Calculated properties

1. gaseous Fe(iPr-amd)2⁻, quartet, anion of: bis(N,N'-diisopropylacetamidinato)iron: ωB97X-D3(BJ) (remark: more diffuse functions might bind the anion more; the ion is at best metastable) Hirshfeld charge on Fe 0.07 e, Hirshfeld charge on each N,N'-diisopropylacetamidinato ligand -0.54 e, Hirshfeld spin population on the Fe atom 2.88, Hirshfeld spin population on each N,N'-diisopropylacetamidinato ligand 0.06